Simulation summary

We ran r²SCAN on the Sc-Ag compound ScAg3 (space group Pmmn) and found that its mean Sc Bader volume is 11.3 Å³ and its mean Ag Bader volume is 20.3 Å³.

When the Mg-Cu-Ag-Zn compound Mg2Cu2AgZn5 (space group P4/mbm) is calculated with r²SCAN, the mean Mg Bader volume is 6.2 Å³, the mean Cu Bader volume is 17.4 Å³, the mean Ag Bader volume is 20.6 Å³ and the mean Zn Bader volume is 16.9 Å³.

We ran r²SCAN on the Ba-Ir-Al compound Ba2Ir3Al9 (space group Cmcm) and found that its mean Ba Bader volume is 23.6 Å³, its mean Ir Bader volume is 38.0 Å³ and its mean Al Bader volume is 11.0 Å³.

When the Ba-Sr-Bi compound Ba2SrBi2 (space group P4/mbm) is calculated with r2SCAN+rVV10, the mean Ba Bader volume is 31.1 Å³, the mean Sr Bader volume is 28.6 Å³ and the mean Bi Bader volume is 58.7 Å³.